Calculations on the (101) surface plane of ZrBi in P4/nmm, #129 (t_film = 13.4 Å) with rMS-RPBEl (remark: doubtful: it includes the strain energy of another functional's geometry) yield a surface energy of 1.04 J/m2. With r²SCAN+D3(BJ)+SOC, we obtain for the (010) surface plane of Cd4HgSeTe4 in Cm, #8 (t_film = 4.5 Å) (remark: doubtful: it includes the strain energy of another functional's geometry) a surface energy of 0.30 J/m2. Calculations on the (100) surface plane of TaWO4 in Pmn21, #31 (t_film = 6.9 Å) with DFT (LDA) (remark: doubtful: it includes the strain energy of another functional's geometry) yield a surface energy of 1.87 J/m2. With MACE-MPA-0 (machine-learned potential), we obtain for the (010) surface of BaLaCuS3 in P21/m (4.1 Å film) a surface energy of 0.53 J/m2. Calculations on the (110) surface plane of CsSnS3 in P-1, #2 (t_film = 14.4 Å) with DFT-r2SCAN yield a surface energy of 0.18 J/m2. Calculations on the (11-20) surface plane of Ba2PI in R-3m, #166 (t_film = 11.7 Å) with DFT-r2SCAN yield a surface energy of 0.57 J/m2. Calculations on the (010) surface plane of Al2BAs3 in Imm2, #44 (t_film = 11.4 Å) with LAK (remark: doubtful: it includes the strain energy of another functional's geometry) yield a surface energy of 1.11 J/m2. With DFT-r2SCAN, we obtain for the (11-20) surface of MgLaPt4Al2 in R-3m (6.4 Å film) a surface energy of 1.36 J/m2. Calculations on the (110) surface plane of Sc5Al3 in P4/mmm, #123 (t_film = 6.6 Å) with DFT (LDA) (remark: doubtful: it includes the strain energy of another functional's geometry) yield a surface energy of 1.56 J/m2. With DFT-PBEsol, we obtain for the (010) surface plane of HgSn3SbP in P21/m, #11 (t_film = 4.0 Å) a surface energy of 0.41 J/m2. Calculations on the (100) surface plane of BaPdSn3 in I4mm, #107 (t_film = 9.8 Å) with DFT-PBEsol yield a surface energy of 0.71 J/m2. With EAM (force field), we obtain for the (001) surface plane of PdAu4Ag4 in I4/mmm, #139 (t_film = 4.0 Å) a surface energy of 1.10 J/m2. Calculations on the (001) surface of ReAl12 in Im-3 (11.2 Å film) with DFT-r2SCAN yield a surface energy of 1.32 J/m2. With DFT-PBEsol, we obtain for the (10-10) surface of IrRhPd in P-3m1 (4.7 Å film) a surface energy of 2.55 J/m2. With sX-LDA, we obtain for the (010) surface plane of InGa2P2Sb in Cm, #8 (t_film = 8.2 Å) (remark: doubtful: it includes the strain energy of another functional's geometry) a surface energy of 0.72 J/m2. Calculations on the (100) surface of ZrPd6Au2 in C2/m (12.6 Å film) with DFT-PBEsol yield a surface energy of 1.80 J/m2.